Calculated properties

Calculations on Ir8Al7Co (I4/mmm) (close pair) with PBEsol+DMFT yield a largest long-lived d-shell local moment in the paramagnetic state of 1.869 μB and a largest instantaneous d-shell magnetic moment of 1.998 μB. Calculations on Rb2MgMnF6 (Fm-3m) with PBEsol+DMFT yield a largest long-lived d-shell local moment in the paramagnetic state of 4.919 μB and a largest instantaneous d-shell magnetic moment of 4.926 μB. With PBEsol+DMFT, we obtain for Y2V2O7 (C2/m) a largest long-lived d-shell local moment in the paramagnetic state of 0.834 μB, a largest instantaneous d-shell magnetic moment of 1.603 μB and a quasiparticle mass enhancement factor m*/mb of 2.644. Calculations on Cr2GaC MAX phase with PBEsol+DMFT yield a largest long-lived d-shell local moment in the paramagnetic state of 0.339 μB and a largest instantaneous d-shell magnetic moment of 1.935 μB. Calculations on a (10-10)-oriented slab of MnNi5 (~7 Å thick ({11-20} of the parent hexagonal lattice)) with PBEsol+DMFT yield a largest long-lived d-shell local moment in the paramagnetic state of 3.534 μB and a largest instantaneous d-shell magnetic moment of 3.686 μB. With PBEsol+DMFT, we obtain for the (100) surface of KFeAs (P4/nmm) (9.6 Å film) a largest long-lived d-shell local moment in the paramagnetic state of 1.824 μB and a largest instantaneous d-shell magnetic moment of 2.296 μB. Calculations on VBr2 (P-3m1) with PBEsol+DMFT (remark: not the ground state) yield a largest long-lived d-shell local moment in the paramagnetic state of 2.991 μB and a largest instantaneous d-shell magnetic moment of 3.075 μB. With PBEsol+DMFT, we obtain for a neutral La self-interstitial (La_i) in La2MnPt4Si3 (P-4m2) (cell size N_atoms = 30) (remark: not the ground state) a largest long-lived d-shell local moment in the paramagnetic state of 3.669 μB and a largest instantaneous d-shell magnetic moment of 3.807 μB. With PBEsol+DMFT, we obtain for a neutral N vacancy defect (Va_N) in VNCl4 (P-1) (cell size N_atoms = 36) a largest long-lived d-shell local moment in the paramagnetic state of 1.162 μB and a largest instantaneous d-shell magnetic moment of 1.765 μB. With PBEsol+DMFT, we obtain for neutral Si on the Au site (SiAu) in Pd2AuSi4 (R-3m) (cell size N_atoms = 28) a largest long-lived d-shell local moment in the paramagnetic state of 0.028 μB and a largest instantaneous d-shell magnetic moment of 0.791 μB. Calculations on a (1 1 0) slab of MoMn2Ga (Fm-3m) (thickness t = 4.1 Å) with PBEsol+DMFT yield a largest long-lived d-shell local moment in the paramagnetic state of 3.335 μB and a largest instantaneous d-shell magnetic moment of 3.542 μB. Calculations on a Ga substitutional on Mg (GaMg) in Mg6TiO8 (Fm-3m) (4.17% Ga substitution) with PBEsol+DMFT yield a largest long-lived d-shell local moment in the paramagnetic state of 0.031 μB and a largest instantaneous d-shell magnetic moment of 1.104 μB. Calculations on Ta2V3Cu (R-3m) with PBEsol+DMFT yield a largest long-lived d-shell local moment in the paramagnetic state of 0.277 μB, a largest instantaneous d-shell magnetic moment of 1.890 μB and a quasiparticle mass enhancement factor m*/mb of 1.191. Calculations on a neutral Ni vacancy in VNiGa (I4mm) (27-atom cell) with PBEsol+DMFT yield a largest long-lived d-shell local moment in the paramagnetic state of 0.372 μB and a largest instantaneous d-shell magnetic moment of 1.955 μB. Calculations on NbO (Pm-3m) with PBEsol+DMFT yield a largest long-lived d-shell local moment in the paramagnetic state of 0.096 μB and a largest instantaneous d-shell magnetic moment of 1.580 μB. With PBEsol+DMFT, we obtain for a 2D sheet of NbBSe (R-3m) (1L) a largest long-lived d-shell local moment in the paramagnetic state of 0.069 μB, a largest instantaneous d-shell magnetic moment of 1.681 μB and a quasiparticle mass enhancement factor m*/mb of 1.059. With PBEsol+DMFT, we obtain for PbSnRu2O6 (R3) a largest long-lived d-shell local moment in the paramagnetic state of 0.777 μB and a largest instantaneous d-shell magnetic moment of 1.423 μB. With PBEsol+DMFT, we obtain for a (0 1 0) slab of Sc2PtPdGa4 (Amm2) (thickness t = 8.4 Å) a largest long-lived d-shell local moment in the paramagnetic state of 0.020 μB, a largest instantaneous d-shell magnetic moment of 0.761 μB and a quasiparticle mass enhancement factor m*/mb of 1.002. Calculations on NbRh (P4/mmm) with PBEsol+DMFT yield a largest long-lived d-shell local moment in the paramagnetic state of 0.110 μB and a largest instantaneous d-shell magnetic moment of 1.728 μB. Calculations on a Pb substitutional on Ga (PbGa) in Fe3Ga (Pm-3n) (1 of 8 replaced) with PBEsol+DMFT yield a largest long-lived d-shell local moment in the paramagnetic state of 1.590 μB and a largest instantaneous d-shell magnetic moment of 2.246 μB. With PBEsol+DMFT, we obtain for a Pd substitutional on Ca (PdCa) in Ca2Al2O5 (Ima2) (25% Pd substitution) a largest long-lived d-shell local moment in the paramagnetic state of 1.679 μB and a largest instantaneous d-shell magnetic moment of 1.757 μB. Calculations on a neutral Al vacancy defect (VAl) (14-fold site) in MnCo2Al3 (P4/mmm) (cell size N_atoms = 24) with PBEsol+DMFT yield a largest long-lived d-shell local moment in the paramagnetic state of 2.454 μB and a largest instantaneous d-shell magnetic moment of 2.892 μB. With PBEsol+DMFT, we obtain for the (001) surface of TiVO4 (C2/m) (12.3 Å film) a largest long-lived d-shell local moment in the paramagnetic state of 1.011 μB and a largest instantaneous d-shell magnetic moment of 1.651 μB. With PBEsol+DMFT, we obtain for A15 Nb3Al (Pm-3n) a largest long-lived d-shell local moment in the paramagnetic state of 0.192 μB and a largest instantaneous d-shell magnetic moment of 1.744 μB. Calculations on LiLa2FeO6 (R-3) with PBEsol+DMFT (remark: not the ground state) yield a largest long-lived d-shell local moment in the paramagnetic state of 2.842 μB and a largest instantaneous d-shell magnetic moment of 3.110 μB. With PBEsol+DMFT, we obtain for a neutral O vacancy defect (Va_O) (site 3 of 4) in ZrVSi2O7 (C2) (cell size N_atoms = 33) a largest long-lived d-shell local moment in the paramagnetic state of 2.935 μB and a largest instantaneous d-shell magnetic moment of 3.012 μB. With PBEsol+DMFT, we obtain for Pd9NiSn2 (P4/mmm) (remark: not the ground state) a largest long-lived d-shell local moment in the paramagnetic state of 0.626 μB and a largest instantaneous d-shell magnetic moment of 1.049 μB. Calculations on a (1 1 0) slab of FeCo2Pt (P4mm) (thickness t = 3.7 Å) with PBEsol+DMFT yield a largest long-lived d-shell local moment in the paramagnetic state of 2.739 μB and a largest instantaneous d-shell magnetic moment of 2.909 μB. With PBEsol+DMFT, we obtain for a neutral vanadium vacancy defect (Va_V) in SrAgVTe3 (P2_1/m) (cell size N_atoms = 24) a largest long-lived d-shell local moment in the paramagnetic state of 2.415 μB and a largest instantaneous d-shell magnetic moment of 2.756 μB. Calculations on the (11-20) surface of SrRuNiO6 (P312) (10.0 Å film) with PBEsol+DMFT yield a largest long-lived d-shell local moment in the paramagnetic state of 1.247 μB and a largest instantaneous d-shell magnetic moment of 1.991 μB. Calculations on a P substitutional on S (PS) (site 1 of 3) in La3MnGaS7 (P6_3) (1 of 14 replaced) with PBEsol+DMFT (remark: not the ground state) yield a largest long-lived d-shell local moment in the paramagnetic state of 4.513 μB and a largest instantaneous d-shell magnetic moment of 4.572 μB. With PBEsol+DMFT, we obtain for Sc3Ru2PdIn3 (P-62m) a largest long-lived d-shell local moment in the paramagnetic state of 0.109 μB, a largest instantaneous d-shell magnetic moment of 1.472 μB and a quasiparticle mass enhancement factor m*/mb of 1.059.